Calculated properties

Crystal  Space group  System  Method  Remark  Result
LaScPtSi2  I-4m2  -  r2SCAN  -  bulk resistivity × MFP, c direction 42.80 10⁻¹⁶ Ω m²
HfVSe4  P2/m, monoclinic  -  rVV10  -  enthalpy of formation -0.91 eV atom⁻¹
CsGaH2  Cmcm, orthorhombic  -  PBEsol  -  lowest optical phonon frequency at Γ (imaginary shown as negative) 53.15 cm-1
PbCd2SeTe2  Cm  -  r2SCAN  -  mean atomic volume 36.4 Å^3/atom
MgBeSn2P4  I-4, tetragonal  -  HSEsol  -  calculated direct gap E_g,dir 1.860 eV
Y2VPO8  I-4m2, tetragonal  -  TPSSh  doubtful: it includes the strain energy of another functional's geometry  mixing energy relative to YPO4 and YVO4 in the I41/amd structure 6.966 meV/atom
YInSc2Al2N6  Cm, monoclinic  -  MACE-MPA-0 (machine-learned potential)  -  enthalpy of formation -1.18 eV atom⁻¹
ordered GeS0.2Se0.4Te0.4  I4mm, tetragonal  -  HSE06  -  enthalpy of formation -0.07 eV atom⁻¹
Bi2O2Te  Fmmm  -  HSE06  doubtful  calculated band gap 0.42 eV
Ge2ScSbSe5  R3m, rhombohedral  -  r²SCAN+rVV10  without LO-TO splitting  maximum zone-center phonon frequency (no LO-TO splitting) 278 cm-1
ordered AgIn0.5Ga0.5O2  R-3m, rhombohedral  2:2 superlattice  r2SCAN  -  κ_l,avg (300 K) 11.80 W/m·K; lattice thermal conductivity perpendicular to the c axis at 300 K 10.66 W/m·K; lattice thermal conductivity in the c direction at 300 K 14.09 W/m·K; orientation-averaged phonon thermal conductivity at 300 K for isotopically pure material 11.88 W/m·K
CuTl2PSe2  I-4m2, tetragonal  -  HSE06  -  enthalpy of formation -0.16 eV atom⁻¹
Ag2CdGeS2Te2  C2, monoclinic  -  HSE06  -  highest Γ-point phonon frequency of the simulation cell 359.7 cm-1
Au2Cu2TiS4  I-42m, tetragonal  fixed Ag2Cu2TiS4 cell  GW (G0W0 from r²SCAN)  -  calculated direct gap E_g,dir 1.271 eV
NaBiS2  R3m  -  PBEsol  -  lowest optical phonon frequency at Γ (imaginary shown as negative) 84.93 cm-1; relative permittivity ε_r (electronic contribution, averaged over directions) 8.532; κ_l,avg (300 K) 1.997 W/m·K; lattice thermal conductivity perpendicular to the c axis at 300 K 2.466 W/m·K; lattice thermal conductivity in the c direction at 300 K 1.059 W/m·K; orientation-averaged phonon thermal conductivity at 300 K for isotopically pure material 1.998 W/m·K
LaYMo2N6  Amm2, orthorhombic  -  r2SCAN  -  mean atomic volume 14.4 Å^3/atom
SrSnS2  P21/m, monoclinic  -  r2SCAN  -  bulk modulus B_0 42 GPa
VCrB2  Amm2  at 5 GPa  HSE12s  without LO-TO splitting  maximum zone-center phonon frequency (no LO-TO splitting) 824 cm-1
YBiO3  R-3, rhombohedral  at p = 2 GPa  PBEsol  without LO-TO splitting  maximum zone-center phonon frequency (no LO-TO splitting) 554 cm-1
BaMg2O3  Immm, orthorhombic  -  r2SCAN  -  static dielectric constant 15.2
Ca2HgNBi  P4/mmm  -  r2SCAN  -  enthalpy of formation -0.66 eV atom⁻¹
Zr3GeO8  I-42m, tetragonal  -2% (110) biaxial strain  HSE06+BSE  -  lowest direct exciton binding energy 0.434 eV; n(589 nm) with excitonic effects 2.237
HfW2C3  P-3m1  -  SevenNet-l3i5 (machine-learned potential)  -  lowest optical phonon frequency at Γ (imaginary shown as negative) 60.01 cm-1
ordered Hf1.5Zr0.5S  P-3m1, trigonal  -  PET-OMat-S (machine-learned potential)  -  bulk modulus B_0 131 GPa
BaSrMgP2  Cmc21, orthorhombic  -  PBE0  -  mean atomic volume 28.4 Å^3/atom
ordered Ga0.8Al0.2P  I-4m2, tetragonal  -  PET-OMAD-S (machine-learned potential)  without LO-TO splitting  maximum zone-center phonon frequency (no LO-TO splitting) 449 cm-1
ordered Ga0.75Al0.25P0.5Sb0.5  P3m1, trigonal  -1% [11-20] uniaxial strain  r2SCAN  -  mean atomic volume 24.4 Å^3/atom
Cs2HfCl4Br2  I4/mmm  -  TM  -  mean atomic volume 31.5 Å^3/atom
InBiTa2O8  P-1, triclinic  +0.8% (001) biaxial strain  MACE-MPA-0 (machine-learned potential)  without LO-TO splitting  maximum zone-center phonon frequency (no LO-TO splitting) 833 cm-1
LiCuSc2Se4  I-42m, tetragonal  applied [100]–[001] shear of +5.4%  r2SCAN  -  lowest optical phonon frequency at Γ (imaginary shown as negative) 59.77 cm-1; relative permittivity ε_r (electronic contribution, averaged over directions) 6.252; polarization-averaged long-wavelength refractive index 2.500
LaPd2Si  R-3m, rhombohedral  -  optB88-vdW  -  lowest optical phonon frequency at Γ (imaginary shown as negative) 89.76 cm-1
Al4P3Sb  R3m  -  PBEsol  -  mean density of states in a window of roughly ±0.2 eV centred on E_F 0.047 states/eV per atom